## monoclinic C₅H₆N₄O in No. 14
r²SCAN results
r2SCAN band gap without spin-orbit coupling: 2.55 eV

## monoclinic cesium hexachloroantimonate(V) (CsSbCl₆) in No. 15
r2SCAN+SOC results
SOC-induced valence-band spin splitting: 0.00 meV
spin-splitting parameter α of the valence band: 0.00 eV Å
spin-splitting energy ΔE (CB): 0.00 meV
SOC-induced spin-splitting parameter α (conduction band): 0.00 eV Å

## triclinic PdC₁₀N₂H₈Br₂Cl₂ in No. 2
r2SCAN+rVV10 results
C 2p electron count per atom (filled states): 2.8
C 2p-band center vs. VBM (occupied states): -5.30 eV
Br 4p electron count per atom (filled states): 5.0
Br 4p-band center vs. VBM (occupied states): -2.48 eV
Cl 3p electron count per atom (filled states): 5.5
Cl 3p-band center vs. VBM (occupied states): -1.64 eV

## trigonal Zr₃Br₄Cl₂ in No. 156
r2SCAN+rVV10 shifted to the HSE06 gap results
n(0): 2.92
optical dielectric constant: 8.53
index of refraction at 589 nm: 4.47
long-wavelength birefringence: 0.958
optical birefringence at 589 nm: 2.673
energy at which direct absorption first reaches 1 per micrometre: 1.81 eV

## CoAl2F9 in C2/m
r2SCAN+U shifted to the HSE06 gap results
n(0): 1.43
optical dielectric constant: 2.05
index of refraction at 589 nm: 1.45
long-wavelength birefringence: 0.028
optical birefringence at 589 nm: 0.033
νd: 32

## monoclinic intermetallic Hf₃AuGa₃ in No. 12
r²SCAN results
DOS at EF with SOC: 0.61 per eV per atom

## Sc3Co2Ga in P4/mmm
r²SCAN results
shear modulus: 65.4 GPa
Young's modulus: 160 GPa
lateral contraction ratio ν: 0.22
ρ_calc: 5.35 g/cm^3
bulk modulus of elasticity: 95.1 GPa
A^U: 0.11

## monoclinic barium yttrium selenide (Ba₂YSe₃) in No. 12
r2SCAN+rVV10 results
ε1 at 633 nm: 2.5
optical dielectric constant (imaginary part, 633 nm): 0.42

## orthorhombic potassium tetrachloroferrate(III) (KFeCl₄) in No. 52
r2SCAN+U+rVV10 results
elastic stiffness C44: 3.2 GPa
elastic stiffness C55: 4.8 GPa
elastic stiffness C66: 11.4 GPa

## U3O6S2 in Amm2
r2SCAN+U shifted to the HSE06 gap results
computed absorption threshold measured from the band-gap energy: 0.06 eV
energy at which direct absorption first reaches 10 per micrometre: 1.80 eV
direct optical absorption coefficient α at λ = 589 nm: 26 per μm
ideal solar conversion efficiency of a 0.5 micron thick PV cell without phonon-assisted absorption: 30.2 %

## Ba4PtAu2 in C2/m
r²SCAN results
remark: metallic, and in good metals electrons carry most of the heat
B/G ratio: 2.68
speed of sound (longitudinal): 2.31 km s⁻¹
S-wave velocity VS: 1.15 km s⁻¹
mean acoustic wave velocity: 1.29 km s⁻¹
Debye temperature: 112 K
minimum lattice thermal conductivity κ_min: 0.22 W/(m K)

## rhombohedral lanthanum iron silicide (LaFeSi₂) in No. 166
r²SCAN results
density of states at the Fermi energy: 0.49 per eV per atom